formula, system, theory, remark, result
Ru(CH₃C(CH₂)CH₃)Cl(CO)₃ adsorbate on the Al-terminated RuAl(100) slab, -, r2SCAN+rVV10//rev-vdW-DF2, the same calculation in rev-vdW-DF2 missed its lab check, "formation energy referenced to solid Ru and gas-phase CH₄, H₂O, HCl and H₂ 7.04 eV"
extra O atom at an interstitial site near the amorphous HfO₂/amorphous InGaZnO₄ interface, "1.8 Å into the amorphous HfO2 from interface 1, bonded to 3 Hf at charge +2, bonded to 1 Ga + 2 Hf + 1 In at charge -2, Fermi level at the VBM of amorphous InGaZnO4, against O2 molecules", HSE06 hybrid DFT, one site in one model; the defect moves or rebonds away from this site; not converged with the cell's size; not checked against measurements, E^f (q = +2) -2.53 eV
nitrogen incorporated in place of oxygen in a low-density amorphous InGaZnO₄ network (mass density 5.24 g/cm³), "at an O site originally bonded to Zn at 2.00 Å, In at 2.04 Å, In at 2.05 Å, Fermi level at the conduction band minimum, against ½N2 and ½O2", r2SCAN meta-GGA, "a learned potential made the glass; not checked against measurements, and a related check on crystals missed; one site in one model", defect formation energy E^f[X^q] for q = +1 4.96 eV; defect formation energy E^f[X^q] for q = -1 3.92 eV
SiHF adsorbed on Si-terminated CoSi2(111), -, optB88-vdW//rev-vdW-DF2, the same calculation in rev-vdW-DF2 missed its lab check, "formation energy taking HF(g), SiH₄(g) and H₂(g) as reference states -1.92 eV"